Computed values

| Crystal | Space group | Theory | Result |
|---|---|---|---|
| HfTaCP | Pm, No. 6 | r2SCAN | computed band-gap energy 0.0 eV |
| Be2Al2CSe3 | P-4m2 | r2SCAN | shear elastic modulus 64 GPa; Young's modulus E 156 GPa |
| Na$_4$ScAs | I4/mmm, No. 139 | r2SCAN | formation energy -0.5 eV atom⁻¹ |
| Sc(C$_2$H$_3$O$_3$N$_2$)(OH)F | P$\bar{1}$, No. 2 | HSE06 | V/N 15 Å^3/atom |